Relaxed structures from a DFT study of the reaction N2H4 → NHNH2* + H* (dissociative adsorption) on bare GaN(10-10)

They can include metastable forms and reference structures, such as a clean host or a free molecule. Learned potentials proposed many of the starting structures, and made any amorphous part.

A slab (Ga48H4N50), relaxed in r2SCAN+rVV10 with the first 48 atoms held:
102
Lattice="10.8451 0 0 -4.9375 9.0948 0 0 0 25" pbc="T T F"
N 8.517 0.959 6
N 0.464 2.475 6
N 3.256 3.991 6
N 6.048 5.507 6
N -2.005 7.022 6
N 0.787 8.538 6
Ga 1.319 0.9 6.248
Ga 4.111 2.416 6.248
Ga 6.903 3.932 6.249
Ga -1.15 5.448 6.248
Ga 1.642 6.963 6.248
Ga 4.434 8.479 6.248
Ga 6.825 0.746 6.797
Ga -1.228 2.262 6.797
Ga 1.564 3.777 6.797
Ga 4.356 5.293 6.797
Ga -3.697 6.809 6.797
Ga -0.904 8.325 6.797
N 3.105 0.939 6.881
N 5.897 2.455 6.882
N -2.155 3.97 6.882
N 0.637 5.486 6.881
N 3.429 7.002 6.881
N -4.624 8.518 6.881
N 7.118 0.207 8.729
N -0.935 1.723 8.729
N 1.857 3.238 8.729
N 4.649 4.754 8.729
N -3.404 6.27 8.729
N -0.612 7.786 8.729
Ga -0.011 0.02 8.779
Ga 2.781 1.536 8.779
Ga 5.574 3.052 8.779
Ga -2.48 4.567 8.779
Ga 0.313 6.083 8.779
Ga 3.105 7.599 8.779
N 1.699 0.199 9.649
Ga 8.215 1.515 9.622
N 4.491 1.715 9.649
Ga 0.163 3.03 9.622
N 7.283 3.232 9.65
Ga 2.955 4.546 9.622
N -0.77 4.747 9.649
Ga 5.747 6.062 9.622
N 2.023 6.262 9.649
Ga -2.306 7.577 9.622
N 4.815 7.778 9.649
Ga 0.486 9.093 9.622
Ga 1.394 0.751 11.509
N 8.507 0.954 11.493
Ga 4.195 2.272 11.509
N 0.458 2.466 11.478
Ga 6.98 3.788 11.517
N 3.267 3.991 11.478
Ga -1.084 5.309 11.493
N 6.058 5.512 11.493
Ga 1.723 6.833 11.493
N -2.009 7.019 11.464
Ga 4.513 8.336 11.516
N 0.793 8.54 11.464
Ga 1.558 3.788 12.33
Ga -0.93 8.371 12.329
Ga 6.789 0.766 12.379
N 3.084 0.979 12.392
Ga 9.595 2.288 12.35
N 5.885 2.481 12.413
N -2.163 4.001 12.416
Ga 4.346 5.326 12.35
N 0.635 5.49 12.359
Ga -3.694 6.851 12.379
N 3.407 7.024 12.415
N 6.205 8.543 12.414
N -0.6 7.763 14.113
N 1.865 3.223 14.24
Ga 0.323 6.065 14.202
N 7.102 0.176 14.284
Ga 2.805 1.493 14.335
N -0.921 1.704 14.257
Ga 8.371 4.547 14.336
N 4.657 4.732 14.257
N -3.369 6.266 14.284
Ga 3.119 7.583 14.336
Ga 5.574 2.996 14.351
Ga -4.902 9.084 14.351
Ga 8.125 1.653 14.871
Ga 0.081 3.188 14.867
Ga 2.867 4.7 14.867
Ga 5.679 6.214 14.871
Ga 5.307 0.063 15.018
Ga -2.298 7.71 15.018
N 7.282 3.237 15.145
N 4.811 7.783 15.145
N 1.713 0.201 15.158
N 4.483 1.704 15.159
N -0.757 4.788 15.159
N 1.982 6.275 15.159
H -0.928 6.135 16.495
H 0.942 7.154 16.507
N -1.103 7.143 16.748
N 0.19 7.848 16.751
H -1.51 7.199 17.676
H 0.356 8.225 17.678

A slab (Ga48H4N50), relaxed in r2SCAN+rVV10 with the first 48 atoms held:
102
Lattice="10.8451 0 0 -4.9375 9.0948 0 0 0 25" pbc="T T F"
N 8.517 0.959 6
N 0.464 2.475 6
N 3.256 3.991 6
N 6.048 5.507 6
N -2.005 7.022 6
N 0.787 8.538 6
Ga 1.319 0.9 6.248
Ga 4.111 2.416 6.248
Ga 6.903 3.932 6.249
Ga -1.15 5.448 6.248
Ga 1.642 6.963 6.248
Ga 4.434 8.479 6.248
Ga 6.825 0.746 6.797
Ga -1.228 2.262 6.797
Ga 1.564 3.777 6.797
Ga 4.356 5.293 6.797
Ga -3.697 6.809 6.797
Ga -0.904 8.325 6.797
N 3.105 0.939 6.881
N 5.897 2.455 6.882
N -2.155 3.97 6.882
N 0.637 5.486 6.881
N 3.429 7.002 6.881
N -4.624 8.518 6.881
N 7.118 0.207 8.729
N -0.935 1.723 8.729
N 1.857 3.238 8.729
N 4.649 4.754 8.729
N -3.404 6.27 8.729
N -0.612 7.786 8.729
Ga -0.011 0.02 8.779
Ga 2.781 1.536 8.779
Ga 5.574 3.052 8.779
Ga -2.48 4.567 8.779
Ga 0.313 6.083 8.779
Ga 3.105 7.599 8.779
N 1.699 0.199 9.649
Ga 8.215 1.515 9.622
N 4.491 1.715 9.649
Ga 0.163 3.03 9.622
N 7.283 3.232 9.65
Ga 2.955 4.546 9.622
N -0.77 4.747 9.649
Ga 5.747 6.062 9.622
N 2.023 6.262 9.649
Ga -2.306 7.577 9.622
N 4.815 7.778 9.649
Ga 0.486 9.093 9.622
Ga 1.399 0.755 11.51
N 8.509 0.957 11.484
Ga 4.191 2.271 11.509
N 0.464 2.47 11.478
Ga 6.981 3.784 11.513
N 3.258 3.988 11.479
Ga -1.078 5.31 11.503
N 6.05 5.502 11.479
Ga 1.719 6.826 11.499
N -2.001 7.027 11.478
Ga 4.51 8.342 11.507
N 0.791 8.537 11.475
Ga 9.598 2.292 12.344
Ga 1.55 3.801 12.342
Ga 4.342 5.32 12.345
Ga -3.713 6.843 12.34
Ga 6.793 0.773 12.375
N 3.089 0.971 12.401
N 5.881 2.482 12.406
N -2.165 3.999 12.406
N 0.628 5.506 12.39
N 3.414 7.022 12.398
Ga -0.911 8.37 12.361
N 6.204 8.544 12.405
N 7.119 0.184 14.248
N -0.916 1.708 14.245
N 1.868 3.218 14.246
N 4.658 4.728 14.246
N 7.448 6.243 14.238
N -0.597 7.772 14.213
Ga 2.822 1.505 14.338
Ga 5.575 2.996 14.344
Ga 8.378 4.539 14.337
Ga 0.315 6.063 14.279
Ga 3.124 7.586 14.302
Ga -4.928 9.09 14.339
Ga -2.376 7.724 14.838
Ga 8.132 1.658 14.855
Ga 0.08 3.19 14.872
Ga 2.875 4.692 14.87
Ga 5.663 6.21 14.866
Ga 5.362 0.089 15.086
N 1.705 0.2 15.134
N 7.281 3.232 15.132
N 2.011 6.275 15.143
N 4.807 7.784 15.136
N 4.488 1.712 15.163
N -0.769 4.774 15.152
H 1.401 7.386 16.48
N 0.799 8.174 16.83
H -0.522 6.684 17.05
H -1.135 8.182 17.38
N -0.331 7.572 17.518
H 1.326 8.687 17.531

A slab (Ga48H4N50), relaxed in r2SCAN+rVV10 with the first 48 atoms held:
102
Lattice="10.8451 0 0 -4.9375 9.0948 0 0 0 25" pbc="T T F"
N 8.517 0.959 6
N 0.464 2.475 6
N 3.256 3.991 6
N 6.048 5.507 6
N -2.005 7.022 6
N 0.787 8.538 6
Ga 1.319 0.9 6.248
Ga 4.111 2.416 6.248
Ga 6.903 3.932 6.249
Ga -1.15 5.448 6.248
Ga 1.642 6.963 6.248
Ga 4.434 8.479 6.248
Ga 6.825 0.746 6.797
Ga -1.228 2.262 6.797
Ga 1.564 3.777 6.797
Ga 4.356 5.293 6.797
Ga -3.697 6.809 6.797
Ga -0.904 8.325 6.797
N 3.105 0.939 6.881
N 5.897 2.455 6.882
N -2.155 3.97 6.882
N 0.637 5.486 6.881
N 3.429 7.002 6.881
N -4.624 8.518 6.881
N 7.118 0.207 8.729
N -0.935 1.723 8.729
N 1.857 3.238 8.729
N 4.649 4.754 8.729
N -3.404 6.27 8.729
N -0.612 7.786 8.729
Ga -0.011 0.02 8.779
Ga 2.781 1.536 8.779
Ga 5.574 3.052 8.779
Ga -2.48 4.567 8.779
Ga 0.313 6.083 8.779
Ga 3.105 7.599 8.779
N 1.699 0.199 9.649
Ga 8.215 1.515 9.622
N 4.491 1.715 9.649
Ga 0.163 3.03 9.622
N 7.283 3.232 9.65
Ga 2.955 4.546 9.622
N -0.77 4.747 9.649
Ga 5.747 6.062 9.622
N 2.023 6.262 9.649
Ga -2.306 7.577 9.622
N 4.815 7.778 9.649
Ga 0.486 9.093 9.622
Ga 1.399 0.754 11.51
N 8.51 0.957 11.481
Ga 4.191 2.27 11.509
N 0.466 2.47 11.477
Ga 6.981 3.785 11.511
N 3.258 3.988 11.478
Ga -1.077 5.31 11.505
N 6.051 5.503 11.478
Ga 1.719 6.825 11.502
N -1.999 7.028 11.483
Ga 4.509 8.341 11.507
N 0.789 8.535 11.477
Ga 9.598 2.294 12.339
Ga 1.549 3.804 12.341
Ga 4.342 5.323 12.343
Ga -3.713 6.842 12.34
Ga 6.795 0.773 12.369
N 3.091 0.967 12.401
N 5.882 2.482 12.402
N -2.167 3.999 12.404
N 0.626 5.509 12.394
N 3.414 7.024 12.4
Ga -0.91 8.368 12.369
N 6.203 8.543 12.404
N 7.121 0.185 14.24
N -0.917 1.704 14.237
N 1.87 3.215 14.24
N 4.661 4.731 14.241
N 7.447 6.244 14.238
N -0.595 7.77 14.244
Ga 2.823 1.507 14.336
Ga 5.575 3 14.336
Ga 8.378 4.539 14.336
Ga 0.317 6.06 14.295
Ga 3.117 7.581 14.312
Ga -4.933 9.089 14.335
Ga 8.133 1.661 14.842
Ga -2.385 7.727 14.843
Ga 0.083 3.183 14.864
Ga 2.876 4.691 14.86
Ga 5.661 6.213 14.866
Ga 5.368 0.094 15.074
N 1.701 0.204 15.129
N 7.279 3.231 15.131
N -0.769 4.761 15.142
N 2.014 6.268 15.142
N 4.803 7.786 15.142
N 4.489 1.719 15.154
H 0.952 6.606 16.882
N 0.863 8.563 16.997
H 1.875 8.58 17.115
H -0.526 7.152 17.272
N 0.458 7.255 17.512
H 5.435 0.169 17.64

A slab (Ga48H4N50), relaxed in r2SCAN+rVV10 with the first 48 atoms held:
102
Lattice="10.8451 0 0 -4.9375 9.0948 0 0 0 25" pbc="T T F"
N 8.517 0.959 6
N 0.464 2.475 6
N 3.256 3.991 6
N 6.048 5.507 6
N -2.005 7.022 6
N 0.787 8.538 6
Ga 1.319 0.9 6.248
Ga 4.111 2.416 6.248
Ga 6.903 3.932 6.249
Ga -1.15 5.448 6.248
Ga 1.642 6.964 6.248
Ga 4.434 8.479 6.248
Ga 6.825 0.746 6.797
Ga -1.228 2.262 6.797
Ga 1.564 3.777 6.797
Ga 4.356 5.293 6.797
Ga -3.697 6.809 6.797
Ga -0.904 8.325 6.797
N 3.105 0.939 6.881
N 5.898 2.455 6.882
N -2.156 3.97 6.882
N 0.637 5.486 6.881
N 3.429 7.002 6.882
N -4.624 8.518 6.882
N 7.118 0.207 8.729
N -0.935 1.723 8.729
N 1.857 3.238 8.729
N 4.649 4.754 8.729
N -3.404 6.27 8.729
N -0.612 7.786 8.729
Ga -0.011 0.02 8.779
Ga 2.781 1.536 8.779
Ga 5.574 3.052 8.779
Ga -2.48 4.567 8.779
Ga 0.313 6.083 8.779
Ga 3.105 7.599 8.779
N 1.699 0.199 9.649
Ga 8.215 1.515 9.622
N 4.491 1.715 9.649
Ga 0.162 3.03 9.622
N 7.283 3.232 9.65
Ga 2.955 4.546 9.622
N -0.77 4.747 9.649
Ga 5.746 6.062 9.622
N 2.023 6.262 9.649
Ga -2.306 7.578 9.622
N 4.815 7.778 9.649
Ga 0.486 9.093 9.622
Ga 1.384 0.762 11.493
N 8.527 0.965 11.493
Ga 4.191 2.286 11.493
N 0.459 2.471 11.464
Ga 6.981 3.789 11.517
N 3.261 3.993 11.464
Ga -1.075 5.299 11.509
N 6.038 5.501 11.493
Ga 1.726 6.819 11.509
N -2.011 7.013 11.478
Ga 4.511 8.336 11.516
N 0.798 8.538 11.478
Ga 1.539 3.824 12.329
Ga -0.91 8.336 12.33
Ga 6.815 0.779 12.35
N 3.103 0.943 12.359
Ga -1.225 2.303 12.379
N 5.876 2.477 12.415
N 8.674 3.996 12.414
Ga 4.32 5.314 12.38
N 0.615 5.526 12.392
Ga 7.127 6.835 12.35
N 3.416 7.029 12.413
N -4.631 8.548 12.415
N 1.869 3.216 14.114
Ga 2.791 1.518 14.202
N -0.604 7.77 14.24
Ga 10.84 0 14.336
N 7.126 0.185 14.256
N -0.901 1.719 14.284
Ga 5.587 3.036 14.336
N 4.633 4.723 14.284
Ga 0.336 6.04 14.335
N -3.39 6.251 14.257
Ga -2.433 4.537 14.351
Ga 3.105 7.543 14.35
Ga 5.336 0.153 14.867
Ga 8.148 1.666 14.871
Ga 5.656 6.201 14.871
Ga -2.388 7.735 14.867
Ga 0.171 3.163 15.018
Ga 2.838 4.611 15.018
N 7.28 3.236 15.145
N 4.813 7.784 15.145
N 1.711 0.241 15.159
N 4.45 1.727 15.159
N -0.756 4.748 15.158
N 2.014 6.252 15.158
H 1.541 1.589 16.497
H 3.411 2.606 16.505
N 1.366 2.596 16.748
N 2.659 3.3 16.75
H 0.958 2.654 17.676
H 2.826 3.677 17.677

A slab (Ga48H4N50), relaxed in r2SCAN+rVV10 with the first 48 atoms held:
102
Lattice="10.8451 0 0 -4.9375 9.0948 0 0 0 25" pbc="T T F"
N 8.517 0.959 6
N 0.464 2.475 6
N 3.256 3.991 6
N 6.048 5.507 6
N -2.005 7.022 6
N 0.787 8.538 6
Ga 1.319 0.9 6.248
Ga 4.111 2.416 6.248
Ga 6.903 3.932 6.249
Ga -1.15 5.448 6.248
Ga 1.642 6.963 6.248
Ga 4.434 8.479 6.248
Ga 6.825 0.746 6.797
Ga -1.228 2.262 6.797
Ga 1.564 3.777 6.797
Ga 4.356 5.293 6.797
Ga -3.697 6.809 6.797
Ga -0.904 8.325 6.797
N 3.105 0.939 6.881
N 5.897 2.455 6.882
N -2.155 3.97 6.882
N 0.637 5.486 6.881
N 3.429 7.002 6.881
N -4.624 8.518 6.881
N 7.118 0.207 8.729
N -0.935 1.723 8.729
N 1.857 3.238 8.729
N 4.649 4.754 8.729
N -3.404 6.27 8.729
N -0.612 7.786 8.729
Ga -0.011 0.02 8.779
Ga 2.781 1.536 8.779
Ga 5.574 3.052 8.779
Ga -2.48 4.567 8.779
Ga 0.313 6.083 8.779
Ga 3.105 7.599 8.779
N 1.699 0.199 9.649
Ga 8.215 1.515 9.622
N 4.491 1.715 9.649
Ga 0.163 3.03 9.622
N 7.283 3.232 9.65
Ga 2.955 4.546 9.622
N -0.77 4.747 9.649
Ga 5.747 6.062 9.622
N 2.023 6.262 9.649
Ga -2.306 7.577 9.622
N 4.815 7.778 9.649
Ga 0.486 9.093 9.622
Ga 1.392 0.75 11.503
N 8.502 0.956 11.497
Ga 4.19 2.28 11.493
N 0.459 2.466 11.479
Ga 6.984 3.79 11.513
N 3.265 3.995 11.479
Ga -1.084 5.309 11.501
N 6.061 5.512 11.495
Ga 1.719 6.828 11.5
N -2.012 7.019 11.461
Ga 4.516 8.341 11.514
N 0.793 8.539 11.461
Ga 1.547 3.804 12.328
Ga 4.345 5.34 12.343
Ga -0.92 8.354 12.336
Ga 6.788 0.746 12.394
N 3.098 0.976 12.382
Ga 9.592 2.289 12.355
N 5.878 2.469 12.411
N -2.17 3.999 12.419
N 0.626 5.498 12.372
Ga -3.686 6.851 12.393
N 3.412 7.035 12.406
N -4.634 8.544 12.412
N -0.613 7.77 14.111
N 1.874 3.21 14.232
N 7.084 0.18 14.298
Ga 2.752 1.466 14.257
N -0.922 1.699 14.256
Ga 5.623 3.033 14.281
N 4.668 4.727 14.251
Ga 0.314 6.078 14.255
N -3.364 6.272 14.297
Ga 3.12 7.588 14.338
Ga -2.465 4.553 14.353
Ga -4.9 9.083 14.351
Ga 2.864 4.71 14.831
Ga 8.129 1.643 14.88
Ga 0.083 3.184 14.866
Ga 5.684 6.217 14.875
N 4.501 1.682 15.095
N 7.281 3.229 15.15
N 2.001 6.271 15.11
Ga -2.281 7.704 15.079
N 4.815 7.784 15.136
N 1.716 0.208 15.154
N -0.755 4.772 15.152
Ga 0.415 9.01 15.158
H 4.34 1.912 16.076
H -0.868 6.395 16.713
N -1.166 7.376 16.815
N -0.018 8.295 16.905
H 0.746 7.74 17.28
H -1.695 7.467 17.677

A slab (Ga48H4N50), relaxed in r2SCAN+rVV10 with the first 48 atoms held:
102
Lattice="10.8451 0 0 -4.9375 9.0948 0 0 0 25" pbc="T T F"
N 8.517 0.959 6
N 0.464 2.475 6
N 3.256 3.991 6
N 6.048 5.507 6
N -2.005 7.022 6
N 0.787 8.538 6
Ga 1.319 0.9 6.248
Ga 4.111 2.416 6.248
Ga 6.903 3.932 6.249
Ga -1.15 5.448 6.248
Ga 1.642 6.963 6.248
Ga 4.434 8.479 6.248
Ga 6.825 0.746 6.797
Ga -1.228 2.262 6.797
Ga 1.564 3.777 6.797
Ga 4.356 5.293 6.797
Ga -3.697 6.809 6.797
Ga -0.904 8.325 6.797
N 3.105 0.939 6.881
N 5.897 2.455 6.882
N -2.155 3.97 6.882
N 0.637 5.486 6.881
N 3.429 7.002 6.881
N -4.624 8.518 6.881
N 7.118 0.207 8.729
N -0.935 1.723 8.729
N 1.857 3.238 8.729
N 4.649 4.754 8.729
N -3.404 6.27 8.729
N -0.612 7.786 8.729
Ga -0.011 0.02 8.779
Ga 2.781 1.536 8.779
Ga 5.574 3.052 8.779
Ga -2.48 4.567 8.779
Ga 0.313 6.083 8.779
Ga 3.105 7.599 8.779
N 1.699 0.199 9.649
Ga 8.215 1.515 9.622
N 4.491 1.715 9.649
Ga 0.163 3.03 9.622
N 7.283 3.232 9.65
Ga 2.955 4.546 9.622
N -0.77 4.747 9.649
Ga 5.747 6.062 9.622
N 2.023 6.262 9.649
Ga -2.306 7.577 9.622
N 4.815 7.778 9.649
Ga 0.486 9.093 9.622
Ga 1.39 0.758 11.512
N 8.526 0.962 11.462
Ga 4.181 2.278 11.491
N 0.447 2.467 11.501
Ga 6.992 3.789 11.504
N 3.245 3.985 11.479
Ga -1.077 5.298 11.515
N 6.057 5.505 11.48
Ga 1.715 6.828 11.499
N -1.995 7.028 11.492
Ga 4.518 8.349 11.502
N 0.784 8.536 11.459
Ga 6.816 0.779 12.335
Ga 1.531 3.809 12.347
Ga 4.341 5.321 12.327
N 3.105 0.966 12.413
Ga 9.571 2.268 12.417
N 5.868 2.48 12.378
N 8.676 3.99 12.409
N 0.624 5.52 12.408
Ga -3.708 6.845 12.353
N 3.423 7.017 12.373
Ga -0.892 8.355 12.374
N -4.637 8.548 12.419
N 7.127 0.202 14.108
Ga 5.664 3.043 14.249
N 4.654 4.715 14.231
N -3.38 6.236 14.246
Ga 2.763 1.49 14.28
N 9.874 1.686 14.318
N 1.872 3.217 14.263
Ga 0.317 6.059 14.33
Ga 3.128 7.611 14.254
N -0.581 7.79 14.283
Ga 10.836 0.005 14.362
Ga 8.372 4.495 14.352
Ga 2.862 4.728 14.842
Ga 0.06 3.157 14.889
Ga 5.674 6.193 14.855
Ga -2.379 7.715 14.871
Ga 5.508 0.027 15.06
N 4.519 1.689 15.113
N 7.27 3.217 15.143
N -0.767 4.751 15.136
N 2.025 6.311 15.137
N 4.809 7.758 15.126
N 1.709 0.203 15.153
Ga 8.092 1.532 15.208
H 4.399 1.979 16.082
H 1.845 7.832 16.712
N 1.618 8.835 16.805
N 7.793 0.551 16.883
H 3.602 8.958 16.973
H 1.121 8.963 17.682

A slab (Ga48H4N50), relaxed in r2SCAN+rVV10 with the first 48 atoms held:
102
Lattice="10.8451 0 0 -4.9375 9.0948 0 0 0 25" pbc="T T F"
N 8.517 0.959 6
N 0.464 2.475 6
N 3.256 3.991 6
N 6.048 5.507 6
N -2.005 7.022 6
N 0.787 8.538 6
Ga 1.319 0.9 6.248
Ga 4.111 2.416 6.248
Ga 6.903 3.932 6.249
Ga -1.15 5.448 6.248
Ga 1.642 6.964 6.248
Ga 4.434 8.479 6.248
Ga 6.825 0.746 6.797
Ga -1.228 2.262 6.797
Ga 1.564 3.777 6.797
Ga 4.356 5.293 6.797
Ga -3.697 6.809 6.797
Ga -0.904 8.325 6.797
N 3.105 0.939 6.881
N 5.898 2.455 6.882
N -2.156 3.97 6.882
N 0.637 5.486 6.881
N 3.429 7.002 6.882
N -4.624 8.518 6.882
N 7.118 0.207 8.729
N -0.935 1.723 8.729
N 1.857 3.238 8.729
N 4.649 4.754 8.729
N -3.404 6.27 8.729
N -0.612 7.786 8.729
Ga -0.011 0.02 8.779
Ga 2.781 1.536 8.779
Ga 5.574 3.052 8.779
Ga -2.48 4.567 8.779
Ga 0.313 6.083 8.779
Ga 3.105 7.599 8.779
N 1.699 0.199 9.649
Ga 8.215 1.515 9.622
N 4.491 1.715 9.649
Ga 0.162 3.03 9.622
N 7.283 3.232 9.65
Ga 2.955 4.546 9.622
N -0.77 4.747 9.649
Ga 5.746 6.062 9.622
N 2.023 6.262 9.649
Ga -2.306 7.578 9.622
N 4.815 7.778 9.649
Ga 0.486 9.093 9.622
Ga 1.394 0.755 11.512
N 8.523 0.963 11.461
Ga 4.181 2.275 11.493
N 0.452 2.467 11.495
Ga 6.989 3.789 11.504
N 3.247 3.986 11.479
Ga -1.079 5.304 11.514
N 6.058 5.506 11.48
Ga 1.713 6.825 11.5
N -1.994 7.033 11.497
Ga 4.514 8.349 11.501
N 0.784 8.534 11.461
Ga 6.809 0.775 12.336
Ga 1.531 3.812 12.343
Ga 4.343 5.322 12.328
N 3.104 0.963 12.41
Ga 9.577 2.276 12.393
N 5.87 2.481 12.382
N 8.672 3.993 12.412
N 0.619 5.518 12.406
Ga -3.706 6.845 12.355
N 3.425 7.018 12.371
Ga -0.885 8.356 12.394
N 6.204 8.546 12.419
N 7.131 0.199 14.111
N 4.664 4.724 14.232
Ga 2.77 1.484 14.281
N 9.887 1.69 14.297
Ga 5.648 3.037 14.257
N 1.87 3.207 14.251
Ga 0.314 6.064 14.337
N -3.391 6.246 14.256
Ga 3.108 7.595 14.254
N -0.57 7.8 14.299
Ga 10.838 0 14.352
Ga 8.366 4.509 14.351
Ga 2.867 4.711 14.831
Ga 0.067 3.167 14.875
Ga 5.66 6.212 14.866
Ga -2.367 7.72 14.88
N 1.702 0.201 15.15
Ga 8.096 1.561 15.078
N 4.513 1.689 15.094
N -0.775 4.75 15.136
N 2.028 6.285 15.11
Ga 5.533 0.013 15.158
N 7.267 3.221 15.154
N 4.786 7.78 15.151
H 4.409 1.949 16.076
H 3.484 8.759 16.715
N 7.764 0.451 16.814
N 1.429 9.092 16.906
H 1.47 8.155 17.298
H 7.979 0.947 17.675
